Formula & System & Functional & Remark & Ru 3d5/2 core-level binding energy (CLBE, Fermi-level reference, aligned to one measured peak) [eV] & Ru 3d5/2 chemical shift referenced to the substrate's own Ru 3d5/2 line [eV] \\
\hline
uncovered (0001) face of ruthenium & surface Ru atom (bonded to 9 Ru, and to Cl of the adsorbate; level with the adsorbate-free surface's top heavy atom) beside intact adsorbed SiMe3Cl, surface coverage 0.99 nm⁻² & RPBE ΔSCF on r2SCAN+rVV10 geometries & its lab check passed, but had no case like this; at best metastable, as a reacted form is lower & 279.72 & -0.27 \\